At the DD-RSH-CAM level, a substitutional Cr impurity at the C site in β-SiC (remark: less sure for a partly filled d or f shell; this method missed its lab check) shows a (3+/2+) triple donor level above the valence band of 0.70 eV, a (3+/2+) triple donor level below the conduction band of 1.75 eV, a (2+/1+) double donor level above the valence band of 0.97 eV and a (2+/1+) double donor level below the conduction band of 1.47 eV.

At the HSE06 level, O_i in a-Ga$_{2}$O$_{3}$ (site optimized at q = 0 to a peroxide unit, with Ga neighbors 1.93 and 1.96 Å from one O and 2.03 and 2.12 Å from the other) (remark: a learned potential made the glass; not checked against measurements, and a related check on crystals missed; one site in one model) shows a (0/2−) transition level above the valence band of 1.67 eV.

According to HISS, the Si self-interstitial in β-Si$_{3}$N$_{4}$ (total spin moment of 0 μB in the -2 charge state and 1 μB in the -3 charge state) (remark: this method missed its lab check) has a (2−/3−) triple acceptor level above the valence band of 5.55 eV and a (2−/3−) triple acceptor level below the conduction band of 1.08 eV.

According to HSE06, a vacancy of O next to a vacancy of O in InGaZnO4 [P2/m] (with its cations ordered, on the O site with 1 Ga + 3 In neighbours at a mean 2.15 Å and the O site with 1 Ga + 3 In neighbours at a mean 2.15 Å, net spin 1 μB at charge +3 and 0 μB at charge +2) (remark: one charge is never the lowest (negative U)) has a (3+/2+) triple donor level above the valence band of 1.49 eV and a (3+/2+) triple donor level below the conduction band of 1.53 eV.

At the G₀W₀@r2SCAN + r2SCAN relaxation energies level, a substitutional Bi impurity at the Hf site in monoclinic HfO$_{2}$ (remark: spin-orbit coupling matters here, and is left out; a charge may not be stable; the host's gap may be too narrow; not converged with the cell's size; not checked against measurements) shows a (1+/0) donor level above the valence band of 2.01 eV and a (0/1−) acceptor level above the valence band of 1.85 eV.

At the HSE06 level, a vacancy on the Zr sublattice in zircon (ZrSiO$_{4}$) (lowest-energy configuration for each charge state) (remark: a doubtful state; not checked against measurements) shows a (2−/4−) transition level above the valence band of 2.08 eV.

At the rev-vdW-DF2 level, single Sb adatom on a freestanding 1T-ZrSe$_{2}$ monolayer (remark: such values missed their lab check) shows a (2+/1+) double donor level above the valence band of -0.30 eV, a (2+/1+) double donor level below the conduction band of 0.76 eV and an absolute (+2/+1) transition level (vacuum level = 0) of -6.07 eV.

According to HSE06, N_O in amorphous In-Ga-Zn-O (In:Ga:Zn = 2:2:1) (O site, originally CN = 3 with r(O–Ga) = 1.86, 1.92 Å and r(O–In) = 2.17 Å) (remark: a learned potential made the glass; not checked against measurements, and a related check on crystals missed; one site in one model) has a (1+/1−) transition level above the valence band of 1.37 eV.

According to rev-vdW-DF2, Al adatom on free-standing monolayer 2H-WSe$_{2}$ (remark: such values missed their lab check) has a (1+/0) donor level above the valence band of 1.09 eV, a (1+/0) donor level below the conduction band of 0.51 eV, an absolute (+1/0) transition level (vacuum level = 0) of -4.22 eV, a (0/1−) acceptor level above the valence band of 1.80 eV, a (0/1−) acceptor level below the conduction band of -0.20 eV and an absolute (0/-1) transition level (vacuum level = 0) of -3.51 eV.

At the HSE06 level, N_O in amorphous In-Ga-Zn-O (In:Ga:Zn = 3:2:1) (where the removed O had bonds to Ga (1.91 Å), In (2.17 and 2.21 Å) and Zn (2.24 Å)) (remark: a learned potential made the glass; not checked against measurements, and a related check on crystals missed; one site in one model) shows a (1+/1−) transition level above the valence band of 1.42 eV.

At the HSE06 level, an interstitial Ir atom in GaN (total spin moment of 1 μB in the +2 charge state and 0 μB in the +1 charge state) (remark: one charge is never the lowest (negative U)) shows a (2+/1+) double donor level above the valence band of 0.94 eV and a (2+/1+) double donor level below the conduction band of 2.27 eV.

According to HSE06, a substitutional Ca impurity at the In site in InAl$_{7}$N$_{8}$ [Cm] (atomically ordered alloy) (remark: a lower state may be missing; the host's gap may be too narrow; not checked against measurements) has a (1+/0) donor level above the valence band of 0.46 eV, a (1+/0) donor level below the conduction band of 4.09 eV, a (0/1−) acceptor level above the valence band of 1.15 eV and a (0/1−) acceptor level below the conduction band of 3.40 eV.

At the HSE06 level, Si on O's site in α-Al2O3 [R-3c] (remark: the host's gap may be too narrow) shows a (4+/3+) transition level above the valence band of 4.35 eV, a (4+/3+) transition level below the conduction band of 3.76 eV, a (0/1−) acceptor level above the valence band of 5.64 eV, a (0/1−) acceptor level below the conduction band of 2.47 eV, a (1−/2−) double acceptor level above the valence band of 6.51 eV and a (1−/2−) double acceptor level below the conduction band of 1.60 eV.

According to r2SCAN with HSE06 band edges, a substitutional Pb impurity at the Zr site in monoclinic ZrO$_{2}$ [P2$_{1}$/c] (remark: spin-orbit coupling matters here, and is left out; the host's gap may be too narrow; the carriers probably lie mostly on the host's atoms) has a (0/2−) transition level above the valence band of 3.03 eV and a (0/2−) transition level below the conduction band of 2.17 eV.

At the HSE06 level, interstitial Pd in wurtzite AlN [P63mc] (remark: a lower state may be missing; less sure for a partly filled d or f shell; the host's gap may be too narrow; this method missed its lab check) shows a (2+/1+) double donor level above the valence band of 1.32 eV, a (2+/1+) double donor level below the conduction band of 4.28 eV, a (1+/0) donor level above the valence band of 1.79 eV and a (1+/0) donor level below the conduction band of 3.81 eV.

According to HSE06, N on O's site in amorphous In-Ga-Zn oxide (In:Ga:Zn = 1:1:2) (at an O site originally bonded to Ga at 1.90 Å, Zn at 2.08 Å, In at 2.09 Å, Zn at 2.25 Å) (remark: a learned potential made the glass; not checked against measurements, and a related check on crystals missed; one site in one model) has a (1+/1−) transition level above the valence band of 0.98 eV.

At the DD-RSH-CAM level, an interstitial Ti atom in HfZrO$_{4}$ [Cmmm] (remark: a lower state may be missing; less sure for a partly filled d or f shell; this method missed its lab check) shows a (4+/3+) transition level above the valence band of 3.42 eV, a (4+/3+) transition level below the conduction band of 3.04 eV, a (3+/2+) triple donor level above the valence band of 4.76 eV, a (3+/2+) triple donor level below the conduction band of 1.69 eV, a (2+/1+) double donor level above the valence band of 5.24 eV and a (2+/1+) double donor level below the conduction band of 1.22 eV.

According to r²SCAN, Ge interstitial in a-Al$_{2}$O$_{3}$ (mean over the most stable site of each cell) (remark: not checked against measurements; a learned potential made the glass) has a (4+/2+) transition level above the valence band of 0.98 eV and a (2+/0) transition level above the valence band of 2.93 eV.

At the r²SCAN level, Ag on Si's site in diamond cubic Si [Fd-3m] (in its lowest form at each charge) (remark: the spin is unsure) shows a (0/1−) acceptor level above the valence band of 0.49 eV, a pressure coefficient of the (0/-1) transition level relative to the valence band maximum of -10 meV/GPa and a pressure coefficient of the energy separation from the (0/-1) level up to the CBM of -8 meV/GPa. When Si (Fd-3m) is measured, the defect level above the valence band is 0.34 eV (for Ag, 300 K, acceptor).

At the HSE06 level, N interstitial within a freestanding 2H-MoS$_{2}$ monolayer (remark: the same atoms are lower as another defect; such values missed their lab check) shows a (1+/0) donor level above the valence band of 0.15 eV, a (1+/0) donor level below the conduction band of 2.07 eV, an absolute (+1/0) transition level (vacuum level = 0) of -6.23 eV, a (0/1−) acceptor level above the valence band of 1.71 eV, a (0/1−) acceptor level below the conduction band of 0.52 eV and an absolute (0/-1) transition level (vacuum level = 0) of -4.67 eV.

At the G₀W₀@r2SCAN + r2SCAN relaxation energies level, an interstitial Zn atom in paratellurite (TeO$_{2}$) (remark: a lower state may be missing; the host's gap may be too narrow; the carriers probably lie mostly on the host's atoms; not converged with the cell's size; not checked against measurements) shows a (2+/0) transition level above the valence band of 2.72 eV.

At the rev-vdW-DF2 level, O_Te–V_Te complex with both defects in the same Te plane of free-standing monolayer 2H-MoTe$_{2}$ (remark: such values missed their lab check) shows a (0/1−) acceptor level above the valence band of 0.99 eV, a (0/1−) acceptor level below the conduction band of 0.12 eV, an absolute (0/-1) transition level (vacuum level = 0) of -4.09 eV, a (1−/2−) double acceptor level above the valence band of 1.81 eV, a (1−/2−) double acceptor level below the conduction band of -0.70 eV and an absolute (-1/-2) transition level (vacuum level = 0) of -3.27 eV.

According to r2SCAN+rVV10 with HSE06 band edges, a substitutional Mo impurity at the In site in InP (remark: less sure for a partly filled d or f shell; a charge may not be stable) has a (0/1−) acceptor level above the valence band of 1.41 eV and a (0/1−) acceptor level below the conduction band of 0.01 eV.

At the HISS level, interstitial F next to interstitial H in α-quartz SiO2 [P3221] (net spin 1 μB at charge +1 and 0 μB at charge 0, in a metastable form at charge +1) (remark: this method missed its lab check) shows a (1+/0) donor level above the valence band of 0.34 eV and a (1+/0) donor level below the conduction band of 8.63 eV.